crystal  space group  functional  remark  enthalpy of formation [eV atom⁻¹]  experiment
CsAlSe2  C2/c  PBEsol+D3  doubtful: it includes the strain energy of another functional's geometry  -1.28  -
Mn3Fe3Ni4  P4/mmm  DFT-PBEsol  doubtful  -0.01  -
Cs2ScAgF6  Fm-3m  DFT-r2SCAN  -  -3.22  -
In3GaP3Sb  Amm2  r²SCAN+SOC  doubtful: it includes the strain energy of another functional's geometry  -0.33  -
Zr3Hf2TiPd6  Cmmm  DFT-PBEsol  -  -0.61  -
CaIrNiP2  I-4m2  DFT (LDA)  doubtful: it includes the strain energy of another functional's geometry  -0.88  -
Hf5TiRh8In2  P2/m  DFT-r2SCAN  -  -0.87  -
NiRhF6  P312  DFT-r2SCAN  -  -1.92  -
SrPdZnGa2  I-4m2  DFT-HSE06  doubtful: it includes the strain energy of another functional's geometry  -0.56  -
MgLaCd  Cmcm  DFT-r2SCAN  -  -0.26  -
Gd2Pd6In  P-3m1  DFT-r2SCAN  -  -0.74  -
SrWO4  P2/c  DFT-r2SCAN  -  -2.83  SrWO4 (I41/a): formation enthalpy = -393 kcal/mol (298 K)
Zr4SeS3  C2  DFT-PBEsol  -  -1.72  -
Cr3Au5  Cmmm  r²SCAN+rVV10  not the ground state  0.02  -
V5Cr4Ni  P4/mmm  DFT-r2SCAN  -  0.02  -
LiInMn4Rh6  I4/mmm  PET-OMat-S (machine-learned potential)  -  -0.25  -